Computed values

r²SCAN predicts that rhombohedral CaYPd6B [R-3m] has a theoretical E_g of 0.0 eV.